DFT results

Compound  Symmetry  Theory  Product of λ and the phonons' mean square energy [meV²]  Logarithmic mean energy of the phonons that couple [meV]
hexagonal HfBeSi  P6₃/mmc, No. 194  PBEsol  174  25.0